[PW6B95-D3(BJ)//ωB97X-D3(BJ)] the gas-phase protolysis Rh(MeCp)(chd) + CH3CH2OH → Rh(CH3CH2O)(chd) + MeCpH, MeCpH: 1-methylcyclopentadiene, chd: 1,3-cyclohexadiene (remark: the same calculation in ωB97M-V missed its lab check on activation energies; the saddle lies below the separated products): enthalpic barrier at 298 K from infinitely separated reactants along the singlet reaction path = 135.3 kJ/mol